Computed values

Q: What does r²SCAN+rVV10//rev-vdW-DF2 give for Al(CH3)3F* dissociation to Al(CH3)2F* + CH3* on Al3Ta(110)-Al (remark: this method puts whole depositions too far uphill)?
A: The ΔrE for separately adsorbed species is -0.62 eV.

Q: What does DFT-HSE06 give for the complex formed by substitutional magnesium on the aluminum site and an oxygen-site vacancy in α-alumina (charge 0, spin 1/2, about C1 symmetry, nucleus: Al with 5 O at 1.79 to 1.98 Å, 3.72 Å from the atom with the most spin)?
A: The ²⁷Al nuclear quadrupole coupling constant (NQCC) is 5.75 MHz, the EFG asymmetry parameter η is 0.24, the N↑ − N↓ in the atom's Voronoi cell is 0.104 electrons, the net s-electron spin within the atom's projector augmented-wave sphere is 0.004 electrons, the p-projected spin magnetization within the atom's PAW sphere is 0.010 electrons and the atomic d spin population ρd (PAW sphere) is 0.007 electrons.

Task: estimate the one-shot HSE06 on r²SCAN+rVV10 orbitals and geometries result for a nonpolar o-phase (Pbcn) HfO2 (011) film with 8 layers of metal ions and vacuum on both sides (indexing cell: 4.9 × 5.7 × 5.2 Å, adsorbates: none) (remark: this method missed its lab check; the k-mesh can miss a band edge).
Answer: E_vac − E_VBM(bulk) averaged over both surfaces 8.77 eV

Task: estimate the r²SCAN+rVV10 result for MoCl5 adsorbed on a full inhibitor layer of pyridine (bound by pyridine → pyridine*; 2.5 per nm²), less one molecule per cell, on clean ruthenium (0001) surface (supercell area of 1.57 nm²).
Answer: d_min(Cl_molecule–Ru_surface) 2.41 Å, d_min(Mo_molecule–Ru_surface) 2.51 Å, Δz of the precursor's Mo from the undisturbed layer's top heavy atom, positive above it 0.0 Å and total Bader charge of the adsorbed molecule -1.29 e

Task: estimate the transition-state theory on optB88-vdW//r²SCAN+rVV10 result for bis(ethylcyclopentadienyl)ruthenium adsorbed on a full inhibitor layer of bis(dimethylamino)dimethylsilane (bound by SiMe2(NMe2)2 + H* → SiC4H12N* + C2H7N; 2.3 per nm²) on hydroxylated monoclinic ZrO2(-111) facet bearing 4.5 bridging OH groups per square nanometer (10 Pa gas pressure, 1.33 nm² cell) (remark: not checked against measurements; the reference layer relaxed to a lower form; with estimated vibrations).
Answer: log10 θeq of the intact molecule at 250 °C, neglecting reactions -7.6

Q: What does r²SCAN+rVV10//rev-vdW-DF2 give for the dissociation of Ti(CH3CH(CH3)OH)(NH)* into Ti(NH)* and CH3CH(CH3)OH* on N/Ti-terminated TiN(100) (remark: this method puts whole depositions too far uphill)?
A: The ΔrE for separately adsorbed species is 0.78 eV.

Q: What does DFT-PBEsol give for H interstitial at the (101)[010] symmetric tilt GB in θ-CuAl2 (Γ = 1/0.92 atoms/nm²) (remark: not checked against measurements; a lower structure of the clean boundary exists)?
A: The segregation energy for the energetically preferred site, interstitial solute in bulk CuAl2 as reference (negative = stable segregation) is -0.09 eV.

Q: What does LAK on r²SCAN geometries give for an In atom (bonded to 5 O; 2.94 Å from the defect) at an O vacancy holding two H (charge +2; as one H on metal and a hydroxyl; the missing O was bonded to 1 In, 1 Ga and 1 Zn; nearest metals Ga at 1.8 Å, Zn at 2.1 Å, In at 2.1 Å, Ga at 3.0 Å and Zn at 3.6 Å) in amorphous oxide with a metal composition of In:Ga:Zn = 2:1:1 (remark: such values missed their lab check, which had only other elements; a learned potential made the glass; includes a lasting rearrangement of the glass)?
A: The ¹¹⁵In quadrupolar coupling constant C_Q is -243 MHz.

Q: What does scalar-relativistic CCSD(T) give for an isolated pair of neutral Re and Pt atoms (lowest electronic state found, spin-unrestricted) (remark: unlike r2SCAN's)?
A: The number of unpaired electrons (nα − nβ) at r = 1.3 Å is 1.

Q: What does DFT-r2SCAN give for an In atom (bonded to 4 O at 2.03 to 2.15 Å) in amorphous oxide with a metal composition of In:Ga:Zn = 1:1:2 (defect-free, melt-quenched sample 4) (remark: such values missed their lab check, which had only other elements; a learned potential made the glass)?
A: The ¹¹⁵In quadrupolar coupling constant C_Q is -246 MHz and the EFG asymmetry parameter η is 0.89.

Q: What does DFT-r2SCAN give for the complex formed by a silicon-site vacancy and a silicon-site vacancy in 4H-silicon carbide (at two h-type Si lattice sites, spin moment 6 μB in the -2 charge state and 5 μB in the -3 charge state, the -2 state being metastable rather than the lowest-energy form) (remark: the same atoms are lower as another defect; the spin is unsure; the pair isn't bound at some charges; this method missed its lab check)?
A: The (2-/3-) defect level above the top of the valence band is 1.67 eV and the (2-/3-) defect level below the bottom of the conduction band is 0.94 eV.

Q: What does r²SCAN+rVV10 on rescaled rev-vdW-DF2 geometries give for W substituting for one Al atom in the top layer of Al/Ru-terminated RuAl(110) (remark: the same calculation in rev-vdW-DF2 missed its lab check on pure metals; the slab may have a lower magnetic state)?
A: The W_Al defect formation energy with chemical potentials from solid W and solid Al is 1.08 eV and the segregation energy relative to the equivalent site 4.2 Å below the surface (negative if this site is favored) is 0.79 eV.

Q: What does optB88-vdW//rev-vdW-DF2 give for splitting of SiH3N(CH3)2* into co-products N(CH3)2* and SiH3* on the (110) face of molybdenum (remark: the same calculation in rev-vdW-DF2 missed its lab check; it probably has a faster way to split)?
A: The reaction barrier measured from the adsorbed reactant is 0.51 eV and the ETS relative to the gas-phase reactant is -2.36 eV.

Task: estimate the r²SCAN+rVV10 result for the reaction O-H* + O-Mg(C5H5)* → (O)2Mg* + CpH (later ligand exchange; following O-H* + MgCp2 → O-Mg(C5H5)* + CpH; the grafted Mg is bonded to one O and one OH of the surface) on OH-covered a-SiO2 with 4.1 OH nm⁻² (surface supercell of 1.45 nm²) (remark: one patch of a glass that a learned potential made).
Answer: Bader charge of the reacting O atom at the transition state -1.56 e, Bader charge of the reacting H atom at the transition state 0.41 e and Bader charge of the reacting Mg atom at the transition state 1.75 e

Q: What does RPBE//r²SCAN+rVV10 give for the reaction MoOF4 → MoOF3* + F* on bare W(110) (1.13 nm² cell) (remark: r2SCAN+rVV10 missed its lab check on barriers; a lower path may exist; other bonds change too; the adsorbed molecule has a nearly broken bond)?
A: The activation barrier from the adsorbed state is 0.08 eV.

Q: What does PBE0-D3(BJ)//ωB97X-D3(BJ) give for the gas-phase dissociative ionization e⁻ + AlHCl2 → AlHCl⁺ + Cl + 2 e⁻ (remark: not checked against measurements)?
A: The 0 K thermochemical threshold energy is 12.46 eV.